DFT results

Compound, System, Theory, Result
MoOI3(ads) → MoOI2(ads) + I(ads) on hexagonal MoSi2(10-11) (Si termination), -, rev-vdW-DF2, "Mo–I distance in the transition state, breaking bond 3.29 Å; transition-state imaginary-mode wavenumber with immobile slab atoms, sign dropped 33 cm-1; q_Bader(ads) at the TS -1.57 e; ZPE correction to E_a,fwd -0.01 eV"
surface reaction MoO2I2(ads) + Al(ads) → MoO2I(ads) + AlI(ads) on Mo(321) bearing 5.4 preadsorbed Al per nm², slab area 1.11 × 10⁻¹⁴ cm² per cell, rev-vdW-DF2, "Mo–I distance in the transition state, breaking bond 3.49 Å; I–Al distance in the transition state, forming bond 2.96 Å; transition-state imaginary-mode wavenumber with immobile slab atoms, sign dropped 38 cm-1; q_Bader(ads) at the TS -2.60 e; ZPE correction to E_a,fwd -0.01 eV"